crystal  symmetry  case  method  remark  energy of the lowest plasmon for the best-conducting or the mean polarisation [eV]
IrCu3  Pnma  -  r²SCAN, for the best-conducting or the mean polarisation  above a zero of ε1 at 5.87 eV that is too damped to count  16.35
Nb3W2Mo4  P-3m1  -  r²SCAN, for the best-conducting or the mean polarisation  above a zero of ε1 at 2.30 eV that is too damped to count  11.04
Zr5In4Al  P4/m  -  r²SCAN, for the best-conducting or the mean polarisation  above a zero of ε1 at 1.23 eV that is too damped to count  14.52
Sc5S7  C2/m  -  r²SCAN+rVV10, for the best-conducting or the mean polarisation  above a zero of ε1 at 1.03 eV that is too damped to count  19.58
Sc3P  Pnma  -  r²SCAN+rVV10, for the best-conducting or the mean polarisation  above a zero of ε1 at 1.26 eV that is too damped to count  15.86
PaSc2Fe  Pnma  -  r²SCAN, for the best-conducting or the mean polarisation  above a zero of ε1 at 0.40 eV that is too damped to count  15.43
TaFeGe  Pnma  -  r²SCAN, for the best-conducting or the mean polarisation  above a zero of ε1 at 0.45 eV that is too damped to count  20.64
TiSBr  Pmmn  -  r²SCAN+D4, for the best-conducting or the mean polarisation  above a zero of ε1 at 0.85 eV that is too damped to count  20.69
Sc4S3  Pm-3m  -  r²SCAN, for the best-conducting or the mean polarisation  above a zero of ε1 at 3.32 eV that is too damped to count  12.60
NaSc2S3  P63/mmc  -  r²SCAN, for the best-conducting or the mean polarisation  above a zero of ε1 at 1.20 eV that is too damped to count  1.71
SrRhAl4  Pmma  -  r²SCAN+rVV10, for the best-conducting or the mean polarisation  above a zero of ε1 at 1.09 eV that is too damped to count  14.24
ThCu2Sn2  P4/nmm  -  r²SCAN, for the best-conducting or the mean polarisation  above a zero of ε1 at 1.73 eV that is too damped to count  13.79
Li2CuSn  F-43m  -  r²SCAN, for the best-conducting or the mean polarisation  -  2.26
SrPt6P2  Pa-3  -  r²SCAN, for the best-conducting or the mean polarisation  above a zero of ε1 at 0.17 eV that is too damped to count  23.30
Li2PdIn  F-43m  wavelength: 532, thickness: 10  PBEsol, for the best-conducting or the mean polarisation  above a zero of ε1 at 3.84 eV that is too damped to count  6.62
Fe7Ga  P4/mmm  -  r²SCAN+rVV10, for the best-conducting or the mean polarisation  above a zero of ε1 at 2.03 eV that is too damped to count  16.28
TaNb2VTe8  P-3m1  -  r²SCAN, for the best-conducting or the mean polarisation  above a zero of ε1 at 0.93 eV that is too damped to count  17.91
Ta2C (ditantalum carbide)  Pbcn  -  r²SCAN, for the best-conducting or the mean polarisation  above a zero of ε1 at 0.86 eV that is too damped to count  22.47
Cu3TiTe4  P-43m  -  r²SCAN, for the best-conducting or the mean polarisation  above a zero of ε1 at 0.81 eV that is too damped to count  15.47
Zr23S32  P1  -  r²SCAN, for the best-conducting or the mean polarisation  above a zero of ε1 at 0.85 eV that is too damped to count  20.03
NaBa2O  Cmme  wavelength: 555, thickness: 200  PBEsol, for the best-conducting or the mean polarisation  -  2.93
NbNi4  Imma  -  r²SCAN, for the best-conducting or the mean polarisation  above a zero of ε1 at 0.28 eV that is too damped to count  15.11
ZrZn  Pm-3m  -  r²SCAN, for the best-conducting or the mean polarisation  above a zero of ε1 at 0.22 eV that is too damped to count  15.27
Sr3Ni4Zn4  Immm  -  r²SCAN, for the best-conducting or the mean polarisation  above a zero of ε1 at 6.85 eV that is too damped to count  10.68